First-principles data

formula & method & remark & electronic dielectric constant & static dielectric constant \\
\hline
(Al2O3)0.336(Na2O)0.227(SiO2)0.438 glass & r2SCAN+rVV10 & a learned potential made the glass & 2.35 & 6.91 \\
Se80Ge10Te10 glass & r2SCAN+rVV10 & a learned potential made the glass & 8.04 & 11.8 \\